First-principles data

Calculations on Zr-site Mg adjacent to Zr-site Mg in monoclinic ZrO2 (#14) with PBE0 yield an association energy (Mg_Zr^2- + Mg_Zr^0 → (Mg_Zr-Mg_Zr)^2-, positive = bound) of 0.58 eV and an association energy (Mg_Zr^2- + Mg_Zr^2- → (Mg_Zr-Mg_Zr)^4-, positive = bound) of -0.60 eV.

Calculations on La-site Sr adjacent to O-site N in A-La2O3 with PBE0 (remark: N_O(+4) may not be converged) yield an association energy (N_O^4+ + Sr_La^- → (N_O-Sr_La)^3+, positive = bound) of 0.85 eV.